DFT results

- InAlPBi (space group P3m1, no. 156): revTPSS calculated band gap 0.00 eV
- CaLaPt2Ni6B2 (space group P6/mmm, no. 191): MN15-L reflectance at 589 nm 54.60 %, refractive index at 589 nm 3.321, extinction coefficient at 589 nm 3.255, refractive index at 193 nm 1.327, extinction coefficient at 193 nm 1.781
- RuNi2Ge4 (space group R-3m): DFT (r2SCAN) density of states within about 0.2 eV of the Fermi level 0.485 states/eV per atom
- Ti6InBi (space group Pm-3, no. 200): r2SCAN+rVV10 density of states within about 0.2 eV of the Fermi level 1.586 states/eV per atom